Calculated properties

Compound & System & Theory & Remark & Result \\
\hline
bare AlN(10-10) & surface N atom (bonded to 3 Al, and to Si of the adsorbate; 0.2 Å above the adsorbate-free surface's top heavy atom) beside reacted SiHCl3 (split into Cl2HSi (on Al and N) and Cl (on Al)), coverage 1.08 per nm² & r2SCAN on r2SCAN+rVV10 geometries & other products may be lower & Bader charge of N (ground state) -2.36 e; Bader charge of N (with the core hole, counting its charge) -1.77 e \\
α-GaN & Cu atom occupying a Ga lattice site, charge -2 & DFT-r2SCAN & - & Bader charge of N (one atom 2.0 Å from the defect's centre) -1.59 e; Bader charge of N (mean over 3 atoms 2.1 Å from the defect's centre) -1.59 e; Bader charge of Ga (mean over 5 atoms 3.1 Å from the defect's centre) 1.61 e; Bader charge of Ga (mean over 6 atoms 3.2 Å from the defect's centre) 1.61 e \\
clean Al(111) surface & N atom (bonded to O, and to 3 Al of the surface) of intact adsorbed NO, coverage 0.91 per nm² & r2SCAN on r2SCAN+rVV10 geometries & at best metastable, as a reacted form is lower & Bader charge of N (ground state) -1.45 e; Bader charge of N (with the core hole, counting its charge) -1.17 e; adsorbate's gain of Bader electrons with the core hole (which overstates the charge transfer) 0.54 \\
a-SiO2 (4.1 Si-CH3/nm²) & N atom (bonded to O and Si of the surface) of adsorbed atomic N, coverage 0.69 per nm² & r2SCAN on r2SCAN+rVV10 geometries & one small patch, and a learned potential made the glass; at best metastable, as a reacted form is lower; a bond of the surface opens; less sure, as electrons probably drifted into a level that the hole pulls down & Bader charge of N (with the core hole, counting its charge) -0.58 e; local spin moment of N (with the core hole) 0.28 μB; adsorbate's gain of Bader electrons with the core hole (which overstates the charge transfer) 0.94 \\
a-Si2N2O whose surface holds 1.7 NH2, 3.4 OH and 3.4 NH per nm² & surface N atom (bonded to 2 H and Si, and to Hf of the adsorbate; level with the adsorbate-free surface's top heavy atom; one of 2 alike) beside intact adsorbed HfBr4, coverage 0.85 per nm² & r2SCAN on r2SCAN+rVV10 geometries & one small patch, and a learned potential made the glass; the surface is metastable, as it has a lower form & Bader charge of N (ground state) -1.66 e; Bader charge of N (with the core hole, counting its charge) -1.47 e \\
OH-terminated β-Ga2O3(010) with 5.8 terminal and 5.8 bridging hydroxyls per nm² & N atom (in H3N2; bonded to H and N, and to Ga of the surface; accepting an H bond from O) of the adsorbed product of the step OH* + N2H4 → NHNH2* + H2O, coverage 0.73 per nm² & r2SCAN on r2SCAN+rVV10 geometries & the product may have lower forms & Bader charge of N (ground state) -0.92 e; Bader charge of N (with the core hole, counting its charge) -0.92 e; adsorbate's gain of Bader electrons with the core hole (which overstates the charge transfer) 0.35 \\
hydroxyl-covered monoclinic ZrO2(-111) with a bridging OH density of 4.5 × 10¹⁴ cm⁻² & N atom (bonded to H and 2 C, and to Zr of the surface) of intact adsorbed HNMe2, coverage 0.75 per nm² & r2SCAN on r2SCAN+rVV10 geometries & - & Bader charge of N (ground state) -1.22 e; Bader charge of N (with the core hole, counting its charge) -1.22 e; adsorbate's gain of Bader electrons with the core hole (which overstates the charge transfer) 0.15 \\
bare TiN(100) surface & surface N atom (bonded to 5 Ti, and to C of the adsorbate; level with the adsorbate-free surface's top heavy atom) beside intact adsorbed CH2, coverage 0.86 per nm² & r2SCAN on r2SCAN+rVV10 geometries & - & Bader charge of N (ground state) -1.61 e; Bader charge of N (with the core hole, counting its charge) -1.39 e \\
dimerized Si(100) (2×1) fully covered by NH2/H pairs, one per dimer, with the NH2 groups in line along one side of the row & surface N atom (bonded to 2 H and Si, and to Al of the adsorbate; donating an H bond to N; 0.1 Å below the adsorbate-free surface's top heavy atom) beside intact adsorbed AlEt3, coverage 0.85 per nm² & r2SCAN on r2SCAN+rVV10 geometries & - & Bader charge of N (ground state) -1.70 e; Bader charge of N (with the core hole, counting its charge) -1.54 e \\